Calculated properties

* amorphous Al2O3 with 7.2 OH per nm², intact adsorbed HexSH, coverage 0.45 per nm²: r2SCAN on r2SCAN+rVV10 geometries (remark: one small patch, and a learned potential made the glass; the surface is metastable, as it has a lower form) vacuum-level shift upon adsorption (vs. the adsorbate-free surface) -0.32 eV
* Rh in Fm-3m, cleavage through a sheet of interstitial F in the (111) plane, 4.0 F per nm² or 1 per 4 primitive cells of the plane, neutral cell, cut between atomic planes 2.19 Å apart: PBEsol on rescaled r2SCAN geometries (remark: not checked against measurements; may be of another magnetic state) segregation energy per F atom from the bulk to the relaxed fracture surface (negative for an embrittler) -5.65 eV, relative change in relaxed work of separation with respect to the pure crystal -74.6 %, ideal work of separation to form two relaxed surfaces 1.249 J m-2
* non-crystalline In–Ga–Zn oxide with [In]:[Ga]:[Zn] = 3:1:1, Ga atom (bonded to 4 O; 3.82 Å from the defect) (the higher in shift of 2 such) at interstitial H (charge -1; as a hydroxyl; nearest metals Ga at 2.6 Å, Ga at 2.7 Å, In at 2.7 Å, In at 2.8 Å and In at 3.2 Å): DFT-r2SCAN (remark: not checked against measurements; a learned potential made the glass; metals trap two of the electrons, and in HSE06 such forms are almost never as stable as charge +1; without the cell's charged background, about 0.2 eV higher per unit of positive charge; with the core hole its sign may differ) initial-state Ga 1s core-level binding energy shift relative to the Ga average in the defect-free film 0.06 eV, ΔEB(Ga 1s, initial state) with respect to the same site in the defect-free cell -0.12 eV
* reaction Ti(N(CH3)2)Cl* → Ti(N(CH3)2)* + Cl* on Si/Ti-terminated Ti5Si3(0001): optB88-vdW//rev-vdW-DF2 (remark: this method puts whole depositions too far uphill; the program warned about an electronic state) ΔE_rxn (species adsorbed separately) -0.31 eV
* HfOF₂ (amorphous), reaction Hf* + 4 F* + 3 HNMe2(g) → Hf vacancy + HfF(NMe2)3(g) + 3 HF(g) at a top Hf atom (originally bonded to 6 F), 1.39 nm² cell: RPBE//r2SCAN+rVV10 (remark: r2SCAN+rVV10 missed its lab check on which materials etch; one site of one small amorphous model) overall energy of reaction per atom etched 4.52 eV
* amorphous In-Ga-Zn oxide (In:Ga:Zn = 1:3:6), O atom (neighbours Ga at 1.90 Å (which has 4 O), Zn at 1.99 Å (4 O), Zn at 2.07 Å (4 O), Zn at 2.10 Å (4 O); 2.2 Å from the defect) at an O vacancy (charge +2; the missing O was bonded to 2 Ga and 1 Zn; nearest metals Ga at 2.0 Å, Zn at 2.5 Å, Zn at 3.1 Å, Ga at 3.2 Å and Zn at 3.4 Å): LAK with a full core hole on r2SCAN geometries (remark: such values missed their lab check; a learned potential made the glass; includes a lasting rearrangement of the glass) O K-edge NEXAFS onset shift referenced to the same atom without the defect 0.26 eV, centre-of-gravity shift of the O K-edge absorption spectrum with respect to the same atom in the defect-free cell -0.37 eV
* thermal ALD of CuAl on Al/Cu-terminated η2-CuAl(001) (axes b < c < a) from [Cu(Me-amd)]2, then AlH3(N(CH3)3), doses: 10 Pa for 2 s then 100 Pa for 10 s, with 5 s purges, Me-amd: N,N'-dimethylacetamidinate: a mean-field microkinetic model on rev-vdW-DF2 (worse than guessing on published processes) (remark: this model missed its lab check; growth from the precursor alone may be false; the precursor already loosens a ligand as it lands; the model has no sink for the precursor's carbon, so any that stays limits growth; unlimited, CVD-like growth from an endless supply of gas, off the film's composition, with solid C favoured; the amount may depend on the film's assumed reach; the co-reactant alone keeps depositing its own metal) net GPC (Al, 400 °C) 1.1e+07 atoms/nm², net GPC (Cu, 400 °C) 100 atoms/nm²
* H-terminated GaN(0001̄), reaction B(C2H5)3(g) + H* → B(C2H5)2* + C2H6(g) (exchange with a surface group; the molecule's C atom bonds to the surface group's H atom, and the rest of the molecule stays on the surface) at a surface N atom, H on three top atoms in four, 1.05 nm² cell: rev-vdW-DF2//r2SCAN+rVV10 (remark: not checked against measurements) E_ads of the unreacted molecule (negative = bound) -0.59 eV, reaction energy with both reactants and products at infinite separation -0.89 eV, energy of the adsorbed products relative to the separated reactants, before desorption -1.18 eV, desorption energy of the gas-phase product 0.29 eV
* Ta(CH₂)(CH₃)₂Cl₂ + H₂ abstraction channel of the gas-phase H + Ta(CH₃)₃Cl₂ reaction: ωB97X-D3(BJ) entropy of reaction at 298 K and 1 bar 32.7 J/(mol K), zero-point vibrational energy contribution to the heat of reaction -8.1 kJ mol⁻¹
* gas-phase oxidative addition Cu(hfac) + H2O → CuH(hfac)(OH), hfac: hexafluoroacetylacetonate: ωB97X-D3(BJ) q(Cu) (Hirshfeld, reactant 1) 0.47 e, R_O–H (reacting bond in reactant 2) 0.96 Å, Mayer bond order (MBO) of the reactive O–H bond in the second reactant 1.00, net atomic charge of O in the second reactant from Hirshfeld analysis -0.33 e
* 2H polytype of MoS₂ (P63/mmc) with tellurium replacing 6.25% of the sulfur (2.3×10²¹ dopant atoms per cm³), bulk layered crystal, periodic array of neutral dopants, at the undoped r2SCAN+rVV10 lattice, no spin-orbit coupling: HSE06 on r2SCAN+rVV10 geometries (remark: not checked against measurements; other states lie between the host-like edges) theoretical gap between occupied and unoccupied bands of the doped supercell at the sampled k-points 1.293 eV
* polar orthorhombic HfO₂ in Pca2₁, substitutional fluorine impurity at the oxygen site complexed with a substitutional zirconium impurity at the hafnium site, charge 0, spin 1/2, on the O site with 3 Hf at a mean 2.10 Å, about C1 symmetry, nucleus: Hf with 7 O at 2.05 to 2.23 Å, 3.38 Å from the atom with the most spin: DFT-HSE06 (remark: hardly checked against measurements for such a metal; the electron may be partly the host's own; the isotropic part lacks core polarization) isotropic hyperfine coupling constant of ¹⁷⁷Hf 25.0 MHz, axial part (A∥ − A_iso)/2 of the ¹⁷⁷Hf hyperfine tensor -0.78 MHz
* NH₃-assisted oxidation by H₂O₂ in water of the Si-Ge bond in a SiH(OH)₂-GeH₃ cluster representing SiGe, 3 further explicit waters, etchant at 1 mol/L, its parts already together, multistep oxidation: ωB97M-V/C-PCM//B3LYP-D4 (remark: this method missed its lab check; ωB97M-V's barriers for Ge and SiGe are far above those from measured etch rates) largest free energy barrier at 25 °C measured from the reactants or any preceding minimum 51.5 kJ mol⁻¹, lg(k/s⁻¹) per bond from Eyring theory at 25 °C and c(preassociated etchant) = 1 mol/L 3.8
* tetragonal W₂N of β-Mo₂N type, bare (001) surface, ordered monolayer of the amine C18H39N (R-NH2 → RNH2*, R = octadecyl), 3.64 molecules per nm², 2 per cell: BEEF-vdW on rev-vdW-DF2 geometries (remark: this kind of calculation missed its lab check; such changes were mostly too negative) work function shift ΔΦ on coating -2.16 eV
* P on the W site at the coincidence interface between tetragonal WSi₂(110) and N-terminated TiN(111), most stable site, one solute atom per 0.71 nm², matched at 4:9 surface cells, rotated by 0.2°, TiN strained by 1.2% and 0.4%: DFT-r2SCAN (remark: an idealized interface, with no sites tried inside the TiN) shortest P-Si distance from the solute 2.16 Å, shortest P-N distance from the solute 2.47 Å, shortest P-W distance from the solute 2.54 Å, atoms-in-molecules (AIM) charge of the P solute atom -1.26 e, Voronoi volume VV of solute P 15.6 Å^3
* one Cs atom on free-standing monolayer h-BN with a four-atom hole (one N and its three neighbours) whose 6 rim atoms each carry one H: rev-vdW-DF2 on r2SCAN+rVV10 geometries (remark: the same calculation in r2SCAN+rVV10 missed its lab check) binding strength at the deepest site, measured from the isolated atom (positive if bound) 0.38 eV, relative energy of the permeation transition state (reference: isolated atom) 2.18 eV, ΔE at the most stable site, relative to an adatom on the defect-free sheet -0.08 eV, energy difference between the penetration transition state and an adatom on the pristine sheet, positive if the transition state is higher 2.48 eV